Computed values

amorphous InGaZnO4 cooled from the melt at 270 K/ps, O atom (bonded to 3 Ga; 2.92 Å from the defect) at an O vacancy (charge +2; the missing O was bonded to 1 In, 2 Ga and 1 Zn; nearest metals Ga at 2.1 Å, In at 2.2 Å, Ga at 2.3 Å, Zn at 2.4 Å and Ga at 3.6 Å) / LAK on r2SCAN geometries (remark: such values missed their lab check; a learned potential made the glass) / C_Q (e²qQ/h) of ¹⁷O: 5.66 MHz